Calculated properties

compound & system & theory & remark & result \\
\hline
amorphous SiO2 with 4.1 OH per nm² & reaction O-H* + B2H6 → O-BH2* + BH3* + H2 (with further changes of bonds), 1.45 nm² cell, gas at 10 Pa & transition-state theory on r²SCAN+rVV10 & this method missed its lab check on sticking probabilities; one patch of a glass that a learned potential made; other bonds change too; the slab has a lower form & log10 of net reaction events per site per second at 150 °C, disregarding competing reactions -5.9; log10 of net reaction events per site per second at 250 °C, disregarding competing reactions -4.6; log10 of net reaction events per site per second at 350 °C, disregarding competing reactions -3.7; log10 of net reaction events per site per second at 450 °C, disregarding competing reactions -3.0 \\
a-Ta2O5 (4.7 OH/nm²) & reaction O-H* + Hf(NMe2)4 → O-Hf(NMe2)3* + HNMe2 (Hf(NMe2)4 = tetrakis(dimethylamido)hafnium) at a full inhibitor layer of acetylacetone (enol) (bound by Hacac + OH* → C5H7O2* + H2O; 3.1 per nm²), less one molecule per cell,, 1.27 nm² cell, gas at 10 Pa & transition-state theory on r²SCAN+rVV10 & not checked against measurements; one patch of a glass that a learned potential made; other bonds change too; the slab has a lower form; with estimated vibrations & log10 of net reaction events per site per second at 150 °C, disregarding competing reactions 4.1; log10 of net reaction events per site per second at 250 °C, disregarding competing reactions 4.1; log10 of net reaction events per site per second at 350 °C, disregarding competing reactions 4.0 \\
a-TiO2 (4.1 OH/nm²) & reaction O-[C5H13O2Si]* + HfCl4 → O-HfCl3* + [C5H13O2Si]Cl* at a full inhibitor layer of trimethoxy(propyl)silane (bound by Si(nPr)(OMe)3 + H* → SiC5H13O2* + CH4O; 2.0 per nm²), less one molecule per cell,, 1.46 nm² cell, gas at 10 Pa & transition-state theory on r²SCAN+rVV10 & not checked against measurements; one patch of a glass that a learned potential made; other bonds change too; the product can fall back, so it assumes a further step that takes 1 s; with estimated vibrations & log10 of net reaction events per site per second at 150 °C, disregarding competing reactions -15.1; log10 of net reaction events per site per second at 250 °C, disregarding competing reactions -12.2; log10 of net reaction events per site per second at 350 °C, disregarding competing reactions -10.3 \\
clean W(110) & reaction C6H9* + H2O → hexyne + OH* at a full inhibitor layer of 3-hexyne (bound by hexyne → C6H9* + ½ H2; 3.4 per nm²), 1.48 nm² cell, gas at 10 Pa & transition-state theory on r²SCAN+rVV10 & this method missed its lab check on layers' densities and losses; the loss may only thin the layer & log10 of net reaction events per site per second at 150 °C, disregarding competing reactions -21.1; log10 of net reaction events per site per second at 250 °C, disregarding competing reactions -15.1; log10 of net reaction events per site per second at 350 °C, disregarding competing reactions -11.4; log10 of net reaction events per site per second at 450 °C, disregarding competing reactions -8.8 \\
clean Ru(0001) & reaction Ru(PhEt)(Et-chd) → Ru(PhEt)* + Et-chd* (Ru(PhEt)(Et-chd) = (1-ethyl-1,4-cyclohexadiene)(ethylbenzene)ruthenium) at a full inhibitor layer of aniline (bound by aniline → C6H6N* + ½ H2; 1.9 per nm²), less one molecule per cell,, 1.57 nm² cell, gas at 10 Pa & transition-state theory on r²SCAN+rVV10 & not checked against measurements; a by-product's leaving isn't counted; from a constrained structure, not a true saddle; the product can fall back, so it assumes a further step that takes 1 s; with estimated vibrations & log10 of net reaction events per site per second at 150 °C, disregarding competing reactions -9.8; log10 of net reaction events per site per second at 250 °C, disregarding competing reactions -5.5; log10 of net reaction events per site per second at 350 °C, disregarding competing reactions -4.1 \\
hydroxylated monoclinic HfO2(-111), with 2.3 terminal OH and 2.3 bridging OH per nm² & reaction HfCl4 → HfCl3* + Cl*, 1.31 nm² cell, gas at 10 Pa & transition-state theory on ωB97M-V//r²SCAN+rVV10 & r2SCAN+rVV10 missed its lab check on sticking probabilities; a higher saddle may lie on the way; other bonds change too; the product can fall back, so it assumes a further step that takes 1 s & log10 of net reaction events per site per second at 150 °C, disregarding competing reactions -1.0; log10 of net reaction events per site per second at 250 °C, disregarding competing reactions -0.9; log10 of net reaction events per site per second at 350 °C, disregarding competing reactions -0.8; log10 of net reaction events per site per second at 450 °C, disregarding competing reactions -0.8 \\
bare WC(0001), ending in W & reaction Ru(EtCp)2 → C14H17Ru* + H* (by C-H scission; Ru(EtCp)2 = bis(ethylcyclopentadienyl)ruthenium) at a full inhibitor layer of aniline (bound by aniline → C6H6N* + ½ H2; 3.4 per nm²), 0.88 nm² cell, gas at 10 Pa & transition-state theory on r²SCAN+rVV10 & not checked against measurements; an unconfirmed saddle; assumes that the H is carried off; crowded by its periodic images; other bonds change too; with estimated vibrations & log10 of net reaction events per site per second at 150 °C, disregarding competing reactions -4.0; log10 of net reaction events per site per second at 250 °C, disregarding competing reactions -3.4; log10 of net reaction events per site per second at 350 °C, disregarding competing reactions -3.0 \\
clean Cu(111) & reaction HfCpCl3 → HfCl3* + C5H5* (HfCpCl3 = trichloro(cyclopentadienyl)hafnium) at a full inhibitor layer of aniline (bound by aniline → C6H6N* + ½ H2; 5.4 per nm²), less one molecule per cell,, 1.48 nm² cell, gas at 10 Pa & transition-state theory on rev-vdW-DF2//r²SCAN+rVV10 & not checked against measurements; the product can fall back, so it assumes a further step that takes 1 s; the top may be a constrained point on the way into the layer; with estimated vibrations & log10 of net reaction events per site per second at 150 °C, disregarding competing reactions -35.4; log10 of net reaction events per site per second at 250 °C, disregarding competing reactions -31.3; log10 of net reaction events per site per second at 350 °C, disregarding competing reactions -28.5 \\
bare TiN(100) & reaction [C2H3O2]* + HfCl4 → Cl* + [C2H3O2]HfCl3* at a full inhibitor layer of acetic acid (bound by AcOH → C2H3O2* + ½ H2; 5.6 per nm²), 1.78 nm² cell, gas at 10 Pa & transition-state theory on optB88-vdW//r²SCAN+rVV10 & not checked against measurements; from a constrained structure, not a true saddle; in the adsorbed product the ligand only bridges to the surface; other bonds change too; with estimated vibrations & log10 of net reaction events per site per second at 150 °C, disregarding competing reactions -12.4; log10 of net reaction events per site per second at 250 °C, disregarding competing reactions -10.3; log10 of net reaction events per site per second at 350 °C, disregarding competing reactions -8.8 \\
amorphous WO3 with 4.1 OH per nm² (a model of tungsten's native oxide) & reaction O-H* + RuO4 → O-RuO3(OH)*, 1.46 nm² cell, gas at 10 Pa & transition-state theory on HSE06-D3(BJ)//r²SCAN+rVV10 & r2SCAN+rVV10 missed its lab check on sticking probabilities; a lower path may exist; one patch of a glass that a learned potential made; the product can fall back, so it assumes a further step that takes 1 s; the product isn't quite the equation's; with estimated vibrations & log10 of net reaction events per site per second at 150 °C, disregarding competing reactions -16.4; log10 of net reaction events per site per second at 250 °C, disregarding competing reactions -15.5; log10 of net reaction events per site per second at 350 °C, disregarding competing reactions -14.9; log10 of net reaction events per site per second at 450 °C, disregarding competing reactions -14.4 \\
clean Pt(111) & reaction Mo(MeCp)(CO)2(NO) → C8H6MoNO3* + H* (by C-H scission; Mo(MeCp)(CO)2(NO) = dicarbonyl(methylcyclopentadienyl)(nitrosyl)molybdenum), 1.07 nm² cell, gas at 10 Pa & transition-state theory on optB88-vdW//r²SCAN+rVV10 & r2SCAN+rVV10 missed its lab check on sticking probabilities; assumes that the H is carried off; its electronic state is in doubt; with estimated vibrations & log10 of net reaction events per site per second at 150 °C, disregarding competing reactions 2.0; log10 of net reaction events per site per second at 250 °C, disregarding competing reactions 3.8; log10 of net reaction events per site per second at 350 °C, disregarding competing reactions 4.1; log10 of net reaction events per site per second at 450 °C, disregarding competing reactions 4.1 \\
amorphous Si3N4 with 4.3 NH2 and 4.3 NH per nm² & reaction N-[C2H6ClSi]* + MoO2Cl2 → N-MoOCl2(O[C2H6ClSi])* at a full inhibitor layer of dichlorodimethylsilane (bound by SiMe2Cl2 + H* → SiC2H6Cl* + HCl; 2.6 per nm²), 1.16 nm² cell, gas at 10 Pa & transition-state theory on optB88-vdW//r²SCAN+rVV10 & not checked against measurements; an unconfirmed saddle; its edge-sharing tetrahedra may be unusually reactive; one patch of a glass that a learned potential made; the slab has a lower form; with estimated vibrations & log10 of net reaction events per site per second at 250 °C, disregarding competing reactions -16.0; log10 of net reaction events per site per second at 400 °C, disregarding competing reactions -12.9; log10 of net reaction events per site per second at 550 °C, disregarding competing reactions -11.0 \\
a-Al2O3 (7.2 OH/nm²) & reaction [C5H9O2]* + MoCl5 → Cl* + [C5H9O2]MoCl4* at a full inhibitor layer of pivalic acid (bound by tBuCOOH + OH* → C5H9O2* + H2O; 3.6 per nm²), 1.11 nm² cell, gas at 10 Pa & transition-state theory on r²SCAN+rVV10 & not checked against measurements; from a constrained structure, not a true saddle; one patch of a glass that a learned potential made; the final products' energy is unknown; the slab has a lower form; with estimated vibrations & log10 of net reaction events per site per second at 250 °C, disregarding competing reactions -32.2; log10 of net reaction events per site per second at 400 °C, disregarding competing reactions -25.6; log10 of net reaction events per site per second at 550 °C, disregarding competing reactions -21.3 \\
clean Co(0001) & reaction Ru(EtCp)(NC4H4) → C11H12NRu* + H* (by C-H scission; Ru(EtCp)(NC4H4) = (ethylcyclopentadienyl)(pyrrolyl)ruthenium), 0.84 nm² cell, gas at 10 Pa & transition-state theory on optB88-vdW//r²SCAN+rVV10 & r2SCAN+rVV10 missed its lab check on sticking probabilities; a higher saddle may lie on the way; assumes that the H is carried off; crowded by its periodic images; the adsorbed molecule has a nearly broken bond; with estimated vibrations & log10 of net reaction events per site per second at 150 °C, disregarding competing reactions -2.3; log10 of net reaction events per site per second at 250 °C, disregarding competing reactions 0.7; log10 of net reaction events per site per second at 350 °C, disregarding competing reactions 2.8; log10 of net reaction events per site per second at 450 °C, disregarding competing reactions 3.9 \\
bare Mo(110) & reaction [C2H5O]* + Mo(CO)6 → [C2H5O]Mo(CO)5* + CO at a full inhibitor layer of ethanol (bound by EtOH → C2H5O* + ½ H2; 5.9 per nm²), less one molecule per cell,, 1.54 nm² cell, gas at 10 Pa & transition-state theory on rev-vdW-DF2//r²SCAN+rVV10 & not checked against measurements; a structure isn't fully relaxed; an upper limit; from a constrained structure, not a true saddle; other bonds change too; the final products' energy is unknown; the reference layer relaxed to a lower form; the true top may be higher; with estimated vibrations & log10 of net reaction events per site per second at 150 °C, disregarding competing reactions -36.2; log10 of net reaction events per site per second at 250 °C, disregarding competing reactions -26.8; log10 of net reaction events per site per second at 350 °C, disregarding competing reactions -20.4 \\
bare C54 TiSi2(001) surface & reaction HfCl4 → HfCl3* + Cl* at a full inhibitor layer of butylphosphonic acid (bound by BuPO3H2 → PC4H10O3* + H*; 3.8 per nm²), less one molecule per cell,, 1.57 nm² cell, gas at 10 Pa & transition-state theory on optB88-vdW//r²SCAN+rVV10 & not checked against measurements; an unconfirmed saddle; other bonds change too; the product can fall back, so it assumes a further step that takes 1 s; the slab has a lower form; with estimated vibrations & log10 of net reaction events per site per second at 150 °C, disregarding competing reactions -4.2; log10 of net reaction events per site per second at 250 °C, disregarding competing reactions -3.4; log10 of net reaction events per site per second at 350 °C, disregarding competing reactions -2.8 \\